compound	symmetry	theory	shear modulus [GPa]	Young's modulus [GPa]
orthorhombic HfCo₂PH	Cmcm	r2SCAN	101	265